Computed values

With DFT (r2SCAN), we obtain for Hf3Si in Pm-3m a Re εr at 633 nm wavelength of -2.8 and an Im(ε) at 633 nm of 27. Calculations on PmAgCs2Cl6 in Fm-3m, #225 with r2SCAN+rVV10 (remark: 4f levels left out) yield a hull distance of 0.0 meV per atom and a D_calc of 3.90 g/cc.